Computed values

| formula | symmetry | case | theory | remark | result |
|---|---|---|---|---|---|
| Ca₂Mg₃Y intermetallic | P4/mmm | cadmium substitutional on magnesium (14-fold site), 1/12 substitution | vdW-DF-cx | - | electronic DOS in a window of about ±0.4 eV centered on the Fermi energy 0.908 states/eV per atom |
| PtPd3Cu3 | R-3 | - | PBEsol | - | electronic DOS in a window of about ±0.4 eV centered on the Fermi energy 0.932 states/eV per atom; VRH shear modulus G 57.93 GPa; Young's modulus (Voigt–Reuss–Hill average) 158.4 GPa; c11 302.1 GPa; c12 161.3 GPa; c13 134.4 GPa |
| 6H-BaFeO₃ | P6₃/mmc | cadmium substitutional on iron (site 2 of 2), 1/6 substitution | optB88-vdW | doubtful: it includes the strain energy of another functional's geometry | ΔE_sub 2.89 eV |
| Ta₂Rh₃ intermetallic | Fdd2 | neutral interstitial oxygen, 30 atoms/cell | r2SCAN | - | largest displacement of a host atom 0.383 Å |